a calculation of effective masses (r²SCAN on HSE06's structure, without spin-orbit coupling) predicts that tetragonal Ba₂CdWO₆ (I4/m) has an average hole effective mass (r2SCAN) of 1.01 m_e, an electron effective mass for density of states calculations of 3.36 m_e, an electron effective mass in the lightest direction of 1.82 m_e, an electron effective mass in the heaviest direction of 2.12 m_e, an interband spacing to the next-higher band at the electron band edge of 0.58 eV and a DOS effective mass md* for holes of 9.40 m_e. crystal optics for second-harmonic generation (PBE's bands, shifted to HSE06's gap) predicts that monoclinic CaGaSiN₃ (Cc) (wavelength: 1064) has a birefringence Δn at 1064 nm of 0.034 and a min. phase-matched λ2ω of 668 nm. r2SCAN meta-GGA gives cubic K₄NbSe₄F (P4̄3m) a volume per atom of 33 Å3/atom. HSE06 hybrid DFT gives rhombohedral YAl₃C₃ (R3m) a calculated VBM–CBM gap of 1.2 eV.